Computed values

DFT-r2SCAN run on InP, Cu_In, in the q = -2 charge state finished: nearest-neighbor Cu–P distance (4 P atoms) = 2.32 Å, Cu–P bond-stretching force constant (4 nearest P neighbours) = 3.1 eV/Å²